{"formula": "NaAgGeF6", "sg": "P2_1/c", "xc": "DFT-HSE06", "net moment [μB/atom]": 0.00}
{"formula": "sulvanite-type Cu3TaS4", "sg": "P-43m", "xc": "HSEsol", "net moment [μB/atom]": 0.00}
{"formula": "CsBa4Nb13O22", "sg": "I4mm", "xc": "DFT-r2SCAN", "net moment [μB/atom]": 0.00}
{"formula": "BiPtTe", "sg": "P3m1", "xc": "DFT-r2SCAN", "net moment [μB/atom]": 0.00}
{"formula": "TiRu2O6", "sg": "Cmmm", "xc": "DFT-r2SCAN", "net moment [μB/atom]": 0.00}
{"formula": "Ge3Sb2Se6", "sg": "C2/m", "xc": "r²SCAN+D4", "net moment [μB/atom]": 0.00}
{"formula": "Tl2CaTe2", "sg": "R-3m", "xc": "r²SCAN+rVV10", "net moment [μB/atom]": 0.00}
{"formula": "GeNb2Mo2S8", "sg": "Imm2", "xc": "r²SCAN+rVV10", "net moment [μB/atom]": 0.00}
{"formula": "Zr2N2Po", "sg": "P21/c", "xc": "DFT-r2SCAN", "net moment [μB/atom]": 0.00}
{"formula": "CaMn2As2", "sg": "P-3m1", "xc": "DFT-r2SCAN", "net moment [μB/atom]": 0.00}
{"formula": "Rb4GeO4", "sg": "C2/c", "xc": "DFT-HSE06", "net moment [μB/atom]": 0.00}
{"formula": "Al3RhS6", "sg": "R3", "xc": "DFT-r2SCAN", "net moment [μB/atom]": 0.00}